Calculated properties

| Compound | Space group | Functional | Result |
|---|---|---|---|
| Ag2Ru2O7 | C2/m, monoclinic | HSE06 | electronic permittivity 8.02; refractive index 2.83; birefringence 0.762; reflectance below the gap 0.229; electronic polarisability 28.3 Å³ per formula unit |
| La2Ni2O5 | C2/c, monoclinic | PBEsol+U | electronic permittivity 5.81; ionic permittivity 15.7; refractive index 2.41; birefringence 0.134; reflectance below the gap 0.171; electronic polarisability 16.7 Å³ per formula unit |